First-principles data

Nb grain-boundary diffusion in fcc Rh along the Σ5 (210)[001] symmetric tilt boundary; RPBE (remark: the same calculation in r2SCAN missed its lab check); segregation energy relative to the most stable site in bulk Rh (negative = favourable) -0.08 eV
ordered ZnSe0.25S0.75 (P-43m), tin replacing selenium, an ordered alloy; DD-RSH-CAM; emission FWHM at 300 K for hole capture in charge state 0 0.39 eV
clean Ir(111), ordered monolayer of the phosphonic acid C12H27O3P (R-PO(OH)2 → RPO3* + H2, R = dodecyl); r2SCAN+rVV10 on rev-vdW-DF2 geometries (remark: not checked against measurements; a thicker slab probably binds a little more strongly; a small difference, which magnifies errors); reaction energy per additional molecule as coverage goes from 3.93 to 4.49 nm⁻² (negative if favourable) -2.6 eV; reaction energy per additional molecule as coverage goes from 4.49 to 5.24 nm⁻² (negative if favourable) -1.6 eV
wurtzite GaN co-doped with Mg (8.33% of cation sites) and Si (8.33% of cation sites), (0001) film at +2% biaxial strain, one quasi-random Ga40Mg4Si4N48 cell; DFT (LDA) (remark: not checked against measurements); open-circuit LA velocity along c, vL^D 7.95 km/s
non-crystalline In-Ga oxide of metal composition In:Ga = 1:2, Ga atom (with a share of the trapped electrons; neighbours O at 1.89, 1.91 and 2.04 Å; nearest metal In at 2.59 Å; 2.1 Å from the defect) at an O vacancy (charge 0; the missing O was bonded to 3 In and 1 Ga; nearest metals In at 1.7 Å, Ga at 2.1 Å, In at 2.3 Å, In at 2.4 Å and Ga at 3.0 Å); LAK on r2SCAN geometries (remark: such values missed their lab check; a learned potential made the glass; the sign means little, as η is near 1); ⁷¹Ga NMR quadrupolar coupling parameter C_Q -24.7 MHz; ηQ 0.88
B3 AlAs, aluminum-on-arsenic antisite defect, net spin 2 μB at charge 0 and 1 μB at charge -1; DFT (r2SCAN) (remark: from an extrapolated curve; such barriers missed their lab check, and real ones can be far lower); classical activation energy for electron capture at charge 0, from the CC diagram 0.38 eV; classical barrier to hole trapping by the defect in charge state -1, from configuration-coordinate curves 0.50 eV
AlH(CH3)2 adsorbed on the (111) face of Al3Sc terminated by both aluminum and scandium and already bearing 10.3 scandium adatoms per square nanometer, 1.16 nm² cell; r2SCAN+rVV10//rev-vdW-DF2 (remark: the same calculation in rev-vdW-DF2 missed its lab check on clean surfaces; the program warned about an electronic state; it may split as it lands); adsorption energy E_ads (negative = bound) -2.95 eV
WSi2 (I4/mmm), Ge on W's site; RPBE on r2SCAN geometries (remark: not checked against measurements; may not be converged with the cell's size); defect formation energy of dissolved Ge, chemical potentials fixed by bulk Ge and bulk W 5.14 eV
gaseous YCl3(py)⁻, doublet, anion of: trichloro(pyridine)yttrium; ωB97X-D3(BJ); distance between the central Y atom and a coordinating Cl atom 2.507 Å; internuclear separation R(Y–N) 2.234 Å; θ_min(Cl–Y–Cl) 110 deg; largest angle subtended at Y by two Cl atoms 114 deg; smallest angle subtended at yttrium by its chlorine and nitrogen neighbours 106 deg; widest angle at yttrium between Y–Cl and Y–N bonds 109 deg
intermetallic OsAl (Pm-3m), interstitial helium atom, under 1 bar of He, if no compound forms; DFT (r2SCAN) (remark: not checked against measurements); log₁₀ solubility of He (He/host atomic ratio) at 100 °C -73.8; log₁₀ solubility of He (He/host atomic ratio) at 400 °C -43.6; log₁₀ solubility of He (He/host atomic ratio) at 800 °C -29.6
clean Pt(111), C atom (in C2H6In; bonded to 3 H and In; one of 2 alike) of the adsorbed product of the step InMe3 → InMe2* + Me*, coverage 0.94 per nm²; PBEsol ΔSCF on r2SCAN+rVV10 geometries (remark: not checked against measurements; the program warned about the relaxation's electronic state; the product may have lower forms); ΔBE(C 1s) vs. C bonded to 3 H and In in InMe3(g) (adsorbate-free surface work function added) -1.05 eV
reaction Si3H8* → SiH3SiH2SiH2* + H* on Si-terminated Mo3Si(110) precovered with 3.0 CO per nm², 1.35 nm² cell; harmonic transition-state theory on rev-vdW-DF2 (remark: this method missed its lab check on clean surfaces' barriers; it may split as it lands); log10 k_fwd (s⁻¹) at 200 °C 11.2; log10 k_fwd (s⁻¹) at 300 °C 11.6; log10 k_fwd (s⁻¹) at 400 °C 11.9
clean SrO-terminated tetragonal SrTiO3(001) surface after substitution of 7.4 O nm⁻² by 2 F each, reaction O(surface) + 2 HF(g) → 2 F(surface) + H2O(g), 1.21 nm² cell; HSE06//r2SCAN+rVV10 (remark: not checked against measurements; a rebuilt layer, which a real surface needn't reach); ΔEr averaged over coverage from 0 to this value -2.37 eV; incremental reaction energy, averaged from 5.0 per nm² up to this coverage -1.93 eV
HfSiO4 (I41/amd), phosphorus replacing silicon adjacent to a silicon-on-hafnium antisite defect, charge 0, spin 1/2, about C1 symmetry, nucleus: O with 2 Si at 1.66 to 1.77 Å and 1 Hf at 2.29 Å, 1.77 Å from the atom with the most spin; DD-PBE0 on HSE06 geometries; isotropic ¹⁷O HFCC -82.7 MHz; ¹⁷O anisotropic HFCC A_aniso (A∥ = A_iso + 2A_aniso) -8.37 MHz; CQ(¹⁷O) -5.06 MHz; local spin population from Voronoi analysis 0.054 electrons
α-cristobalite SiO2(101) with 4.9 single silanols per nm², band of the symmetric Si-Cl stretch of Cl bonded to Si (one mode per cell) at the reacting site after the step O-H* + Si(nPr)Cl3 → O-SiCl3* + C3H8, 1.6 nm² cell; r2SCAN+rVV10 (remark: not checked against measurements; the product may have lower forms; less sure, as it couples to atoms that were held); IR band intensity per simulation cell (electric field along the surface normal) 31 km/mol
gaseous GaCl2(NH2), name: amidodichlorogallium; G0W0@ωB97X-D3(BJ)//ωB97X-D3(BJ) (remark: not checked against measurements); EB of occupied level 14 (numbered from the HOMO, degenerate levels grouped) 28.1 eV
gaseous OsMe3, name: trimethylosmium; binary-encounter-Bethe (BEB) theory on G0W0 levels//ωB97X-D3(BJ) (remark: not checked against measurements); total EI cross section (50 eV) 18.3 Å²; total EI cross section (70 eV) 18.7 Å²; total EI cross section (100 eV) 17.9 Å²; total EI cross section (200 eV) 13.8 Å²; total EI cross section (500 eV) 7.98 Å²; total EI cross section (1000 eV) 4.80 Å²
hydroxylated hexagonal La2O3(0001) surface at a coverage of 10.0 OH nm⁻², surface O atom (bonded to H and 2 La, and to Zr of the adsorbate; level with the adsorbate-free surface's top heavy atom; one of 2 alike) beside the adsorbed product of the step O-Zr(C5H5)(NMe2)2* + H2O → O-Zr(C5H5)(NMe2)(OH)* + HNMe2 (earlier: ZrCp(NMe2)3 binds at O-H and loses NMe2 as HNMe2), coverage 0.83 per nm²; PBEsol ΔSCF on r2SCAN+rVV10 geometries (remark: its lab check passed, but had no case like this; one of several forms of this termination; the surface is metastable, as it has a lower form; the substrate's O line converged slowly; the product may have lower forms; a little less sure, as it converged slowly); ΔBE(O 1s) vs. the substrate peak 2.12 eV
gaseous PhCHO, name: benzaldehyde; binary-encounter-Bethe (BEB) theory on G0W0 levels//ωB97X-D3(BJ) (remark: not checked against measurements); electron energy at the ionization cross section maximum 77 eV
adsorbate-free Si0.5Ge0.5(100)-p(2×2) (buckled dimers), etch step (*Ge)(*Si)(*SiI)GeI → (*Ge)(*Si)GeI2 + *Si (I moving from its neighbour; once the site has reacted with 1 I2), 1.22 nm² cell; HSE06-D3(BJ)//r2SCAN+rVV10 (remark: r2SCAN+rVV10 missed its lab check on barriers; a higher saddle may lie on the way; one random arrangement of the alloy; other bonds change too; the product isn't quite the equation's; the saddle covers only a later part of the step; the saddle covers only part of the step); energy barrier for the reverse reaction 0.10 eV
rutile GeO2, zinc replacing germanium, charge 0, spin 1, about Cs symmetry, nucleus: O with 2 Ge at 1.87 to 1.91 Å and 1 Zn at 1.97 Å, 3.07 Å from the atom with the most spin; hybrid DFT (HSE06); ¹⁷O HFC principal value Aii (lowest in magnitude) 5.52 MHz; intermediate-magnitude principal value of the ¹⁷O hyperfine tensor 6.07 MHz; largest-magnitude principal value of the ¹⁷O hyperfine tensor -79.0 MHz; core spin-polarisation contribution to A_iso(¹⁷O) 23.9 MHz
a-InGaZnO4 obtained at a quenching rate of 270 K ps⁻¹, O atom (of a hydroxyl; neighbours Ga at 1.93 Å (which has 4 O), Zn at 2.00 Å (4 O), Ga at 2.29 Å (5 O); H at 0.968 Å; 0.97 Å from the defect) at interstitial H (charge +1; as a hydroxyl; nearest metals Ga at 2.5 Å, Zn at 2.5 Å, Ga at 2.7 Å, Ga at 3.4 Å and In at 3.4 Å); r2SCAN with a full core hole (remark: such values missed their lab check; a learned potential made the glass); chemical shift of the O K absorption edge onset vs. the same atom with the defect absent 1.34 eV; E_centroid(with defect) − E_centroid(without defect) for the same atom's O K-edge absorption 0.57 eV
Ru(10-10) slab, initially bare, with F surface coverage of 4.4 atoms per square nanometre, 0.92 nm² cell; r2SCAN+rVV10 (remark: from a provisional projection; its electronic state is in doubt; r2SCAN+rVV10's magnetism here may be an artefact); bond-averaged F-Ru ICOHP for added F atoms with Ru coordination number 2 -2.21 eV; ⟨ICOBI⟩(F–Ru), added F, CN_Ru = 2 0.26
reaction Mo((CH3)3CN)2(N(CH3)2)* → Mo((CH3)3CN)(N(CH3)2)* + (CH3)3CN* on Mo/Si-terminated tetragonal MoSi2(110); rev-vdW-DF2 (remark: the saddle has no imaginary mode on a rigid slab); Mo-N separation at the saddle point for the dissociating bond 2.86 Å; Q_ads^TS (Bader, net) -1.69 e; zero-point energy contribution to the forward activation barrier -0.03 eV